{"compound": "ordered Hf0.5Zr0.5O2", "space_group": "Pc, #7", "system": "Zr-site La next to an interstitial H atom, polar orthorhombic phase, Hf and Zr in alternate (001) planes, charge +1, spin 1/2, about C1 symmetry, nucleus: Zr with 7 O at 2.02 to 2.27 Å, 2.12 Å from the atom with the most spin", "method": "DD-PBE0 on HSE06 geometries", "remark": "a lower, rearranged state exists", "⁹¹Zr nuclear quadrupole coupling constant (NQCC) [MHz]": 37.0, "atomic spin population (Voronoi partitioning) [electrons]": -0.012}
{"compound": "monoclinic zirconium oxide", "space_group": "P2_1/c, #14", "system": "Zr-site Ge next to an interstitial F atom, charge 0, spin 1/2, about C1 symmetry, nucleus: Zr with 8 O at 2.05 to 2.38 Å, 2.23 Å from the atom with the most spin", "method": "r²SCAN on HSE06 geometries", "remark": "a lower, rearranged state exists", "⁹¹Zr nuclear quadrupole coupling constant (NQCC) [MHz]": 26.2, "atomic spin population (Voronoi partitioning) [electrons]": -0.014}